DFT results

| formula | symmetry | functional | remark | maximum local magnetic moment [μ_B] | saturation magnetic polarisation Js [T] | min(E_non-FM) − EFM [meV per magnetic atom] |
|---|---|---|---|---|---|---|
| W8AgCa7O32 | P-4 | r²SCAN+U+rVV10 | the magnetic order is undecided | 0.44 | 0.02 | 0.0 |